DFT results

We ran MACE-MPA-0 (machine-learned potential) on a neutral Ca-on-Pd antisite defect (CaPd) (site 3 of 4) in Ca2Pd7GaP3 (I-4m2, #119) (26-atom host supercell, chemical potentials taken from the elemental phases) and found that its E_f is 0.2 eV.
When a neutral vacant Al site (VAl) (next to 8 Al, 2 Mo and 2 W) in TiWMoAl9 (Fmm2, #42) (36-atom host supercell, chemical potentials taken from the elemental phases) is calculated with DFT-PBEsol, the E_f is 1.2 eV.